DFT results

| compound | space group | theory | result | experimental value |
|---|---|---|---|---|
| I2RuTh2 | #164 | DFT (r2SCAN) | photon-energy span of the hyperbolic band 0.00 eV; C* 7; CIELAB L* 67; CIELAB red–green component -4; b* value 6; smallest principal value of ħω_p 0.20 eV | - |
| MgF2 | I41/amd | r2SCAN+rVV10 | enthalpy of formation -3.82 eV atom⁻¹ | MgF2 (P42/mnm): formation enthalpy = -1124.2 kJ/mol, or -3.8839 eV/atom (298 K) |
| HIrMg | #123 | DFT (r2SCAN) | enthalpy of formation -0.32 eV atom⁻¹ | - |
| ClGaTe | #58 | DFT (r2SCAN) | electron effective mass 0.47 m_0 | - |